First-principles data

- K2HgF5 in P4/mmm: HSE electronic DOS in a window of about ±0.2 eV centered on the Fermi energy 0.447 states/eV per atom